First-principles data

Q: What does PBEsol give for DyCuZnAl2 (space group I4mm) (remark: 4f moments left out)?
A: The magnetic moment is 0.00 μB/atom.

Q: What does r2SCAN give for BeSiB2N4 (space group I-4)?
A: The magnetic moment is 0.00 μB/atom.

Task: estimate the r2SCAN result for Mg3Rh4Al (space group I41/amd, no. 141).
Answer: magnetic moment 0.00 μB/atom

Q: What does r2SCAN give for Li2Sr8O(O2)8 (space group I4/mmm)?
A: The magnetic moment is 0.00 μB/atom.

Task: estimate the r2SCAN result for Lu3Sc4MgIr8 (space group P4/mmm, no. 123).
Answer: magnetic moment 0.00 μB/atom

Task: estimate the PBEsol result for Be7SnTe8 (space group P3m1, no. 156).
Answer: magnetic moment 0.00 μB/atom

Q: What does r2SCAN give for Zr3TaO3NS4 (space group C2/m, no. 12)?
A: The magnetic moment is 0.00 μB/atom.

Task: estimate the HSE06 result for HgCd2ZnAs4 (space group P21).
Answer: magnetic moment 0.00 μB/atom

Task: estimate the vdW-DF-cx result for Pd5GeSb (space group P4/mmm).
Answer: magnetic moment 0.00 μB/atom

Task: estimate the r2SCAN result for YMnCu4 (space group F-43m, no. 216).
Answer: magnetic moment 0.74 μB/atom

Q: What does SCAN give for GeRu3O8 (space group Pmmm, no. 47)?
A: The magnetic moment is 0.00 μB/atom.

Task: estimate the r2SCAN result for D019 Co3Pt.
Answer: magnetic moment 1.51 μB/atom

Q: What does HSEsol give for CdZnGa3As3S2 (space group Cm)?
A: The magnetic moment is 0.00 μB/atom.

Q: What does r2SCAN give for Ca2MgAl3Si3P (space group Pm, no. 6)?
A: The magnetic moment is 0.00 μB/atom.

Q: What does r2SCAN give for orthorhombic Pb2MgWO6?
A: The magnetic moment is 0.00 μB/atom.

Q: What does r2SCAN give for CoNi6Pd (space group Fm-3m, no. 225)?
A: The magnetic moment is 0.83 μB/atom.